First-principles data

1. ZrCoNi (space group Imma): r2SCAN meta-GGA K0 165 GPa
2. BaFe8As4 (space group I4/m): r2SCAN meta-GGA K0 89 GPa
3. C9H21ClF3N3Si (space group R3c): r²SCAN+rVV10 K0 14 GPa
4. MgMoPd6 (space group P4/mmm): r2SCAN meta-GGA K0 176 GPa
5. YCu3S3 (space group P-31m): r2SCAN meta-GGA K0 87 GPa
6. MnSn2I6 (space group P-31m): r²SCAN+U+rVV10 K0 16 GPa
7. Ta4ZnB (space group P4/mcc): r2SCAN meta-GGA K0 215 GPa
8. Sr8Y (space group I4/mmm): r2SCAN meta-GGA K0 14 GPa
9. Sn2SbTe (space group I41/amd): r²SCAN+rVV10 K0 53 GPa
10. ordered FeAs1.5P0.5 (space group Pm): r2SCAN meta-GGA K0 158 GPa
11. CaSn2As2 (space group R-3m): r²SCAN+rVV10 K0 50 GPa
12. RuCu4Zn5 (space group Pmmm): r2SCAN meta-GGA K0 145 GPa
13. NbMnPd2 (space group P4/mmm): r2SCAN meta-GGA K0 163 GPa
14. wurtz-stannite Li2CdSnS4: r2SCAN meta-GGA K0 39 GPa
15. double perovskite LiLa2ReO6: r2SCAN meta-GGA K0 106 GPa
16. Y4Pd3Ga16 (space group P4/mmm): r2SCAN meta-GGA K0 91 GPa
17. Mg3In2S6 (space group R3): r²SCAN+rVV10 K0 39 GPa
18. Cr3Fe2N (space group P41212): r2SCAN meta-GGA K0 130 GPa
19. C2H5N3NaO4PS (space group P-1): r²SCAN+rVV10 K0 24 GPa
20. Ba2Pd5Ga4 (space group Fmmm): r2SCAN meta-GGA K0 78 GPa
21. SnNbTe2 (space group P-6m2): r²SCAN+rVV10 K0 53 GPa
22. Sr3Co4Si4 (space group I-43m): r2SCAN meta-GGA K0 72 GPa
23. HfCoRuIn (space group F-43m): r2SCAN meta-GGA K0 161 GPa
24. BaBi2F12 (space group P1): r²SCAN+rVV10 K0 22 GPa
25. C18H12Dy2O14 (space group P-1): r²SCAN+rVV10 K0 35 GPa
26. SrTb2S4 (space group Pnma): r2SCAN meta-GGA K0 62 GPa
27. BaMg5As4 (space group P-3m1): r2SCAN meta-GGA K0 54 GPa
28. WNi8 (space group I4/mmm): r2SCAN meta-GGA K0 241 GPa
29. ZrNiCuAl (space group F-43m): r2SCAN meta-GGA K0 154 GPa
30. NiRh4Zn5 (space group P4/mmm): r2SCAN meta-GGA K0 191 GPa
31. antiperovskite Mn3RhN (space group Pm-3m): r2SCAN meta-GGA K0 158 GPa
32. Ni5GeS2 (space group I4/mmm): r²SCAN+rVV10 K0 67 GPa